ordered W0.5Mo0.5Pt [#6], +1.5% uniaxial strain along [001]; r2SCAN; mean density of states in a window of roughly ±0.2 eV centred on EF 0.723 states/eV per atom; E_strain 3.305 meV atom⁻¹; σ_uniaxial (tensile > 0) 4.483 GPa
Pb2ZrSnO6 [#107], -0.5% biaxial strain in the (001) plane; LDA; atomic volume 14 Å³ per atom